DFT results

* a free-standing (001) film of 6 cation layers cut from polar orthorhombic (Pca21) Hf0.5Zr0.5O2, polar axis c, Hf and Zr in alternate planes, 1×2 cell, with 3 × (OH⁻ added on the positive face and H⁺ added on the negative face) per 53 Å² cell: PBEsol on r2SCAN+rVV10 geometries (remark: not checked against measurements; includes the effect of the field from its faces' net charge) slab energy in excess of the bulk crystal and free H2O at 0 K, divided by the total area of both surfaces 0.748 J/m2, total energy referenced to the bulk monoclinic (P21/c) crystal and isolated H2O molecules at T = 0 K 261.6 meV per cation
* unsupported 2-cation-layer HfO2 (100) slab cleaved from the centrosymmetric orthorhombic Pbcn phase, indices in the a, b, c = 4.9, 5.7, 5.2 Å setting, adsorbate-free: PBEsol on r2SCAN+rVV10 geometries (remark: not checked against measurements; the film left that phase as it relaxed, and what it became depends on the search) surface excess energy per unit area relative to the parent crystal, averaged over both sides 1.294 J/m2, E − E(bulk monoclinic P21/c) 1332.7 meV per cation, absolute value of the vacuum-level discontinuity across the film 0.00 eV
* unsupported 6-cation-layer (001) slab cleaved from ferroelectric o-ZrO2 (Pca21), polar axis c, each side gains 4 H2O for every 27 Å² cell, face names follow the film's polarization when cut: HSE06 on r2SCAN+rVV10 geometries (remark: not checked against measurements; the film left that phase as it relaxed, and what it became depends on the search) slab energy in excess of the bulk crystal and free H2O at 0 K, divided by the total area of both surfaces -0.814 J/m2, total energy referenced to the bulk monoclinic (P21/c) crystal and isolated H2O molecules at T = 0 K -163.5 meV per cation